Calculated properties

According to transition-state theory on CCSD(T)//PBE0-D3(BJ), the gas-phase reaction SbH2(NH2) → SbH + NH3 (remark: not checked against measurements; the products need a change of spin) has a log10 of the high-pressure-limit rate constant in s⁻¹ at 200 °C of -7.5, a log10 of the high-pressure-limit rate constant in s⁻¹ at 300 °C of -3.9 and a log10 of the high-pressure-limit rate constant in s⁻¹ at 400 °C of -1.3.

According to r2SCAN on r2SCAN+rVV10 geometries, an F atom (bonded to Si, and to Al of the surface; F-Si 1.81 Å, F-surface Al 1.76 Å; one of 2 alike) of intact adsorbed SiF4 on amorphous Al<sub>2</sub>O<sub>3</sub> with 7.2 F atoms/nm² (coverage 0.90 per nm²) (remark: one small patch, and a learned potential made the glass; the surface is metastable, as it has a lower form; at best metastable, as a reacted form is lower; a bond of the surface opens) has a ground-state q<sub>Bader</sub>(F) of -0.87 e, a q<sub>Bader</sub>(F) with the core hole (hole charge included) of -0.05 e, an increase in the adsorbate's Bader electron population with the core hole (an overestimate of the charge transfer) of 0.17 and a max–min spread in initial-state F 1s chemical shifts among like atoms of 0.37 eV.

According to optB88-vdW//rev-vdW-DF2, the reaction Ti(N(CH3)2)3(NH2)(Cp)* + H* → Ti(N(CH3)2)2(NH2)(Cp)* + HN(CH3)2* on N/Ti-terminated TiN(100) (remark: the same calculation in rev-vdW-DF2 missed its lab check; the saddle is only one stage's, and another may be higher; DFT didn't follow the whole path) has an activation barrier from reactants adsorbed at infinite separation of 0.99 eV.

At the r2SCAN on r2SCAN+rVV10 geometries level, the adsorbed product of the step SiH3(NiPr2) → SiH3* + NiPr2* on clean Ru(0001) surface (coverage 0.99 per nm²) (remark: the product may have lower forms) shows an adsorbate-modified work function of 3.84 eV.

At the LAK on r2SCAN geometries level, an O atom (bonded to 2 Ga and 1 Zn; 3.64 Å from the defect) at interstitial H (charge +1; as a hydroxyl; nearest metals Ga at 2.4 Å, Ga at 2.4 Å, Zn at 2.4 Å, Ga at 2.7 Å and Zn at 2.8 Å) in amorphous In-Ga-Zn oxide (In:Ga:Zn = 1:2:1) (remark: such values missed their lab check; a learned potential made the glass) shows a NQCC C_Q for ¹⁷O of 5.61 MHz.

At the r2SCAN with HSE06 band edges level, zinc replacing yttrium in YAG (Y<sub>3</sub>Al<sub>5</sub>O<sub>12</sub>) in Ia-3d (in the growth that favours it most, with chemical potentials relative to the elements of -2.19 eV for Zn and -8.05 eV for Y) (remark: not checked against measurements) shows an E<sub>f</sub>(q = -1, E<sub>F</sub> = E<sub>VBM</sub>) of 4.40 eV, an E<sub>f</sub>(q = -2, E<sub>F</sub> = E<sub>VBM</sub>) of 11.19 eV and a midgap formation energy of 1.28 eV.

At the r2SCAN+rVV10 level, TaCl5 adsorbed on bare monoclinic HfO2(-111) (coverage 0.76 per nm², intact) shows a shortest interfacial Cl-Hf bond, adsorbate Cl to substrate Hf of 2.68 angstrom, a shortest interfacial Ta-O bond, adsorbate Ta to substrate O of 1.88 angstrom and a largest change in tantalum-chlorine bond length on adsorption of 0.217 angstrom.

According to harmonic transition-state theory on r2SCAN+rVV10//rev-vdW-DF2, the reaction Ru(Me-amd)2* → Ru(CH3NC(CH3)NCH2)(Me-amd)* + H* on Ru/Si-terminated CsCl-type RuSi(110) (Me-amd: N,N'-dimethylacetamidinate) (remark: the same calculation in rev-vdW-DF2 missed its lab check on barriers; the barrier may be far too high, as the path may not begin at the reactant's lowest pose) has a log10 of the forward rate constant in s⁻¹ at 200 °C of -0.3, a log10 of the forward rate constant in s⁻¹ at 300 °C of 2.2, a log10 of the forward rate constant in s⁻¹ at 400 °C of 3.9 and a log₁₀(k_−1/s⁻¹), reverse step, per site with θ = 1 for each reacting adsorbate, T = 300 °C of 6.4.

According to HISS, a Ge vacancy near the interface of SiO2 on relaxed Si0.75Ge0.25(001) (7.9 Å into the Si0.75Ge0.25 from interface 1, at a site bonded to 1 Ge + 3 Si) (remark: one site in one model; the same calculation in HSE06 missed its lab check) has a disproportionation energy U_eff for 2 D^q → D^(q+1) + D^(q−1), q = +1 of 0.58 eV and a disproportionation energy U_eff for 2 D^q → D^(q+1) + D^(q−1), q = 0 of 0.17 eV.

According to r2SCAN+rVV10, the etch step HBr(g) → Br (on 3 Y) + H (on 1 O) (HBr splitting its H-Br bond, starting over Y and O) on fluorinated bixbyite Y<sub>2</sub>O<sub>3</sub>(111) surface with 3.1 bridging F/nm² (1.94 nm² cell) (remark: charges from the smooth valence density) has a combined Bader charge of the atoms originally in the gas phase, with the products still adsorbed of -0.14 e.

According to HSE06 on r2SCAN geometries, InGaZnO<sub>4</sub> (space group R3m) doped with 3.1×10²¹ cm⁻³ Sn on 25% of the In sites (crystal with Ga and Zn in separate layers, periodic array of neutral dopants, at the undoped r2SCAN lattice, no spin-orbit coupling) (remark: this method missed its lab check) has a computed Δ(E<sub>C</sub> − E<sub>V</sub>) on doping for the host-like band edges of -0.549 eV.

According to ωB97M-V//ωB97X-D3(BJ), gaseous SiF3(Me-amd) (name: (N,N'-dimethylacetamidinato)trifluorosilane) has a N 2p character of the vertically ionized orbital of 83 %, a H 1s character of the vertically ionized orbital of 11 % and a root-mean-square orbital radius r<sub>rms</sub> of the electron removed by vertical ionization of 1.8 angstrom.

At the r2SCAN+rVV10 on rescaled PBEsol geometries level, the (223) surface plane of Al<sub>3</sub>Sc (L12 structure, unreconstructed, vicinal to (111), lowest-energy edge termination in PBEsol at midway chemical potentials, whose least coordinated atom is Sc with 7 neighbours, with 0.33 more Sc atoms per period than the crystal and its terraces would have) (remark: not checked against measurements) shows a γ<sub>surf</sub> (chemical potentials midway between the pure elements' limits) of 1.61 J m-2.

According to PBEsol on HSE06 geometries, an oxygen-site vacancy in β-Ga<sub>2</sub>O<sub>3</sub> (charge +1, spin 1/2, on the O site with 3 Ga at a mean 1.91 Å, about Cs symmetry, nucleus: Ga with 5 O at 1.90 to 2.03 Å, 3.49 Å from the atom with the most spin, mean of 2 alike) (remark: this charge is never the stable one) has a ⁶⁹Ga quadrupolar coupling constant C<sub>Q</sub> of 27.6 MHz and a Voronoi atomic spin population ρ of 0.062 electrons.

At the ωB97M-V//ωB97X-D3(BJ) level, the gas-phase EI fragmentation pathway Ge(O)H<sub>2</sub> + e⁻ → GeH<sub>2</sub> + O⁺ + 2e⁻ (remark: not checked against measurements) shows a thermodynamic threshold (T = 0 K) of 18.18 eV.

At the one-shot HSE06 on r2SCAN+rVV10 orbitals and geometries level, a free-standing (001) film of 6 cation layers cut from monoclinic (P21/c) Hf0.5Zr0.5O2 (Hf and Zr in alternate planes, with 2 × (O added as a peroxide) on each face per 27 Å² cell) (remark: not checked against measurements; the k-mesh can miss a band edge) shows an EA (bulk band edge, higher-vacuum-level surface) of 4.07 eV and an electron affinity (EA) based on the bulk conduction band edge, on the side where the vacuum level is lower of 4.04 eV.

According to B2GP-PLYP-D3(BJ)//ωB97X-D3(BJ), the gas-phase dissociative electron attachment e⁻ + GaMe2F → GaMe2 + F⁻ (remark: not checked against measurements) has a thermodynamic threshold (T = 0 K) of 2.48 eV.

At the rev-vdW-DF2 level, NH<sub>2</sub> surface species on an Al<sub>3</sub>Ta(110) slab with aluminum termination shows a nearest-neighbour N_ads–Al_surf distance of 1.99 angstrom and a N–H bond length in the adsorbate of 1.03 angstrom.

According to r2SCAN+rVV10 with PBEsol's Born charges and ε∞, TiO<sub>2</sub> in the rutile structure with Ca on 1 of the Ti sites and 1 O site left vacant in 8 formula units (lowest arrangement found, stress-free, space group Cm, the ideal rutile cell's axes a ≤ b, single domain at 0 K and fixed strain) (remark: this method missed its lab check; undoped rutile TiO2 comes out much too soft) has a minimum principal static relative permittivity of 16.0, a median eigenvalue of the static permittivity tensor ε<sub>s</sub> of 33.1 and an ε<sub>static</sub> (largest eigenvalue) of 47.9.

At the scalar-relativistic CCSD(T) level, a pair of neutral Cr and Co atoms in vacuum (lowest electronic state found, relative to the separate atoms) (remark: not checked against measurements) shows an interaction energy at a separation of 0.6 Å of 551.9 eV, an interaction energy at a separation of 0.7 Å of 297.9 eV, an interaction energy at a separation of 0.8 Å of 170.1 eV, an interaction energy at a separation of 0.9 Å of 99.03 eV, an interaction energy at a separation of 1 Å of 57.26 eV and an interaction energy at a separation of 1.1 Å of 32.29 eV.

According to transition-state theory on optB88-vdW//r2SCAN+rVV10, tricarbonyl(trimethylenemethane)ruthenium adsorbed on a full inhibitor layer of acetylacetone (enol) (bound by Hacac → C5H7O2* + ½ H2; 2.7 per nm²), less one molecule per cell, on clean W(110) surface (1.48 nm² cell) (remark: not checked against measurements; with estimated vibrations) has an activation energy for molecular desorption from the Arrhenius equation at 250 °C of 4.26 eV, a log10 of the molecular desorption rate constant in s⁻¹ at 150 °C of -30.5, a log10 of the molecular desorption rate constant in s⁻¹ at 250 °C of -20.7 and a log10 of the molecular desorption rate constant in s⁻¹ at 350 °C of -14.2.

According to r2SCAN+rVV10, a free-standing (100) film of 8 cation layers cut from anatase (I41/amd) TiO2 (2×1 cell, with 2 NH3 taken up on each face per 72 Å² cell) (remark: not checked against measurements) has a surface stress f<sub>xx</sub> (x along the 7.55 Å cell edge, tensile > 0) of 2.41 N/m, a surface stress σ<sub>s</sub> perpendicular to the 7.55 Å cell vector (negative if compressive) of 1.46 N/m and an absolute shear surface stress along the 7.55 Å lattice vector of 0.06 N/m.

According to PBE0-D3(BJ)//ωB97X-D3(BJ), the gas-phase EI fragmentation pathway AlF(OH)<sub>2</sub> + e⁻ → Al(OH)<sub>2</sub> + F⁺ + 2e⁻ (remark: not checked against measurements) has a thermodynamic threshold (T = 0 K) of 23.90 eV.

At the r²SCAN level, an O vacancy holding one H (charge 0; as H on metal; the missing O was bonded to 1 In, 1 Ga and 1 Zn; nearest metals Zn at 2.0 Å, Ga at 2.2 Å, In at 2.2 Å, Ga at 3.0 Å and Zn at 3.5 Å) in amorphous In-Ga-Zn oxide (In:Ga:Zn = 2:1:1) (remark: not checked against measurements; a learned potential made the glass; the structure isn't a minimum in HSE06; it may ionize in a larger cell; this form is never the stable one in HSE06) shows a square root of the second central moment of the full EPR spectrum due to In, Ga and H hyperfine interactions of 112.8 mT, a standard deviation σ of the entire In, Ga and H hyperfine pattern in ESR after removing the nucleus with the largest contribution of 19.0 mT and a normalized participation ratio of the spin density (~170-atom cell) of 0.032.